| compound | case | theory | ionized Zn impurity formation energy for EF at the top of the valence band [eV] |
|---|---|---|---|
| CuAu-ordered GaInSb₂ | Zn dopant on a Ga site | derived from HSE06, and from a hydrogen-like model (on r2SCAN+rVV10's band mass), and from the study of a defect (r2SCAN+rVV10, against HSE06's band edges) | 0.16 |